crystal	space group	case	theory	remark	highest Γ-point phonon frequency [1/cm]
WMo3S8	P-6m2	-	PET-OMat-S+D3(BJ) (machine-learned potential)	without LO-TO splitting	461
CaFCl	P4/nmm	+1.5% biaxial strain in (001), no Poisson relaxation	LDA	without LO-TO splitting	345
InScAlN₃	Imm2	-	PET-MAD-S 1.6+D3(BJ) (machine-learned potential)	without LO-TO splitting	640
ordered Ge₀.₅Si₀.₅O₂	Cmmm	ε_[010] = +1%, uniaxial	PBEsol	without LO-TO splitting	860
MoW₂O₉	Cmmm	-	PBE	without LO-TO splitting	937
ordered Sn₀.₂₅Ge₀.₇₅	P6₃mc	+1% biaxial strain in (0001), no Poisson relaxation	PBEsol	without LO-TO splitting	252
ordered InAs₀.₅Sb₀.₅	P4̄m2	under an applied pressure of 3 GPa	PBE	without LO-TO splitting	205
CdSnTe₂	R3̄m	-	PBE	without LO-TO splitting	120
cubic tungsten(VI) oxide	-	(001) biaxial strain, ε = -0.5%	PBE	without LO-TO splitting	586
TiWSi4	Amm2	-	MACE-MPA-0 (machine-learned potential)	doubtful: it relaxed to a cell whose proportions differ from the given one's by over 8%; without LO-TO splitting	414
titanium(IV) sulfide (TiS₂)	P3̄m1	ε = +2.4% along [11̄00], all other strain components zero	PBE+D3(BJ)	without LO-TO splitting	369
ordered AlP₀.₅Sb₀.₅	P3m1	ε_[112̄0] = -1%, uniaxial	PBEsol	without LO-TO splitting	413